Simulation summary

r2SCAN run on GaIn₃Sb₄ (R3m, rhombohedral) finished: density = 5.559 g/cm³, mean distance to the nearest neighbour = 2.768 Å, lattice constant a = 4.563 Å, lattice constant c = 44.78 Å, mean distance from the Sb site to its 4 nearest neighbours = 2.797 Å